Formula  Space group  Theory  Remark  Enthalpy of mixing ΔH_mix from the Pnma end members HgS and HgSe [meV/atom]
Hg2SeS  P2_1/m  PET-OMat-S+D3(BJ) (machine-learned potential)  doubtful: the cell and its end members may not have kept one structure  3.970
Hg4Se3S  Pm  rev-vdW-DF2  doubtful: the cell and its end members may not have kept one structure  3.638